DFT results

As1 Hg3 P3 Sb2 in No. 8
functional: vdW-DF3-opt2
remark: doubtful: it includes the strain energy of another functional's geometry
energy relative to the composition-weighted average of HgAsP and HgSbP in their R3m forms: 3.673 meV per atom